Computed values

Calculations on GeTe2 (space group I-42d, #122) with HSE06 yield a calculated energy band gap of 0.3 eV. Measurements on GeTe2 (phase not stated) find an optical gap of 0.7 eV (film, crystallised by annealing at 200 C, 100 nm thick, Tauc plot). With r2SCAN, we obtain for Co3Ru3Ni2Cu6 (space group Amm2, #38) (remark: doubtful: it relaxed to a cell whose proportions differ from the given one's by over 8%) a DOS near EF (about ±0.4 eV) of 0.752 states/eV per atom, a spin polarization near the Fermi level of -29.24 %, a largest single-site spin moment (m_max) of 2.079 μ_B and an energy of mixing ΔE_mix (reference states: Co3NiCu3 and Ru3NiCu3, both in space group I4mm) of 33.21 meV atom⁻¹. With r2SCAN, we obtain for the (101) surface plane of rutile-type IrO2 (10.3-Å-thick slab) a mean nearest-neighbor separation of 1.933 Å, an extent of the slab's atomic coordinates along the surface normal of 9.224 Å and a shortest interatomic distance of 1.875 Å. With PET-OMat-S (machine-learned potential), we obtain for TiCo2Al2 (space group I4mm, #107) a volume per atom of 13 Å³/atom. Calculations on a neutral Sc antisite on the Sn site in Sc2SnAs (space group R-3m, #166) (calculated in a cell of 28 atoms) with r2SCAN yield a mean radial shift ⟨Δr⟩ of the defect's first neighbours (negative if inward) of 0.112 Å and a max. displacement of host atoms of 0.301 Å. Calculations on a nanosheet of CrAlSe3 (space group Cmc21, #36) (2-layer) with rVV10 yield an IP of 5.8 eV. With SOGGA, we obtain for substitutional Co on the Cu site in CsCu4S3 (space group P4/mmm, #123) (1-in-16 replacement) a DOS near EF (about ±0.4 eV) of 0.526 states/eV per atom, a spin polarization near the Fermi level of -6.32 %, a total spin moment ms of the cell of 2.845 μ_B and a largest single-site spin moment (m_max) of 1.918 μ_B. With HSE06, we obtain for substitutional Tl on the Hg site in Ag2HgGeTe4 (space group I-4, #82) (1-in-4 replacement) (remark: doubtful: it includes the strain energy of another functional's geometry) a ΔE_sub of 0.8 eV. Calculations on a neutral Pt-site vacancy (site 4 of 4) in ordered PtS0.75Te1.25 (space group P3m1, #156) (36-atom supercell, referenced to the pure elements) with HSE06+D3(BJ) (remark: doubtful: it includes the strain energy of another functional's geometry) yield a formation energy E_f of 3.3 eV. With HSE06, we obtain for the (101) surface of PtCuGa4 (space group P4/mmm) (10.1 Å film) a DOS near EF (about ±0.2 eV) of 0.310 states/eV per atom. Calculations on Fe5Co2 (space group R-3m, #166) with EAM (force field) yield a lowest ω_opt(Γ) (< 0 if imaginary) of 152.5 1/cm. Calculations on ordered Ta1.5Nb1.5In (space group I4mm, #107) with r2SCAN yield an aggregate shear-wave velocity VS of 2.467 km s⁻¹ and a θD^el of 308.9 K. With r2SCAN+SOC, we obtain for the (001) surface of NbGe (space group P213) (12.7 Å film) an E_vac − EF of 4.1 eV. With HSE06, we obtain for a neutral Ga-site vacancy in MgZrGa2 (space group P4/mmm, #123) (32-atom supercell, referenced to the pure elements) (remark: doubtful: it includes the strain energy of another functional's geometry) a formation energy E_f of 1.6 eV. With LDA, we obtain for DyH2 (space group Fm-3m) a net spin moment of 1.6 Bohr magnetons per atom. With HSE06, we obtain for Al4N3P (space group Pm, #6) a cell length a of 5.286 Å, a b of 3.273 Å and a length of lattice vector c of 5.749 Å. Calculations on the (001) surface plane of YbBr2 (space group Pbcn, #60) (10.8-Å-thick slab) with TM (remark: 4f levels left out) yield an EA of 2.9 eV. With PET-OMAD-S (machine-learned potential), we obtain for Au5Cu2 (space group C2/c, #15) a volume per atom of 16 Å³/atom. Calculations on substitutional P on the O site in double perovskite Sr2GaTaO6 (space group Fm-3m, #225) (1-in-18 replacement) with HSE06 (remark: doubtful) yield a total spin moment ms of the cell of 1 μ_B and a largest single-site spin moment (m_max) of 0.451 μ_B. Calculations on a film, in (100) orientation, of BaMnN3 (thickness ≈ 8 Å, indices referred to the ordered cell, Tc substituted for the outermost Mn) with PBEsol yield an E_vac − EF of 3.8 eV. With HSE06, we obtain for the (100) surface plane of CaCu2GeSe4 (space group I-42m, #121) (6.1-Å-thick slab) a calculated lowest direct band-gap energy E_dir of 1.907 eV. Calculations on a neutral La vacancy (5-fold site) in La2Sb (space group P4/nmm) (24-atom cell) with PBEsol yield a DOS near EF (about ±0.4 eV) of 1.170 states/eV per atom. Calculations on ordered Rb0.5K2.5P (space group P3m1, #156) with HISS yield an effective mass of electrons of 0.21 m₀. With PET-MAD-S 1.6 (machine-learned potential), we obtain for the (100) surface of PdAu4In (space group C2/m) (13.0 Å film) a γ_surf of 1.1 J m-2. With mBEEF, we obtain for the (110) surface of Pd2AgGa (space group P4/mmm) (6.2 Å film) (remark: doubtful: it includes the strain energy of another functional's geometry) a γ_surf of 1.0 J m-2. Calculations on ordered In0.8Ga0.2P0.2Sb0.8 (space group Cm, #8) with HISS yield a calculated lowest direct band-gap energy E_dir of 0.615 eV and a hole effective mass (harmonic mean over directions) of 0.090 m₀. With PBEsol+DMFT, we obtain for the (001) surface plane of CrSbS3 (space group Pnma, #62) (6.3-Å-thick slab) a maximum dynamically screened moment of a d shell in the paramagnetic state of 3.121 μ_B and a maximum equal-time d-shell moment of 3.330 μ_B. Calculations on Ga2GeO (space group Fdd2) with r2SCAN (remark: doubtful: a label or description may not fit the structure that was computed) yield a cell length a of 7.170 Å and a b of 7.165 Å. With HSE12+SOC, we obtain for the (10-10) surface plane of Hf2VN3 (space group P-3m1, #164) (10.8-Å-thick slab) (remark: doubtful: it includes the strain energy of another functional's geometry) a γ_surf of 2.2 J m-2. With PBEsol, we obtain for substitutional Pt on the Ir site in MgYIr4 (space group F-43m, #216) (Pt doping level: 25%) a DOS near EF (about ±0.4 eV) of 0.743 states/eV per atom. Calculations on the (100) surface plane of Ti6IrCo (space group I4/mmm, #139) (10.6-Å-thick slab) with PBEsol yield a DOS near EF (about ±0.2 eV) of 1.144 states/eV per atom and a largest single-site spin moment (m_max) of 0.000 μ_B. With HISS, we obtain for the (010) surface of TaWMo2 (space group Imm2) (6.7 Å film) a DOS near EF (about ±0.2 eV) of 0.758 states/eV per atom.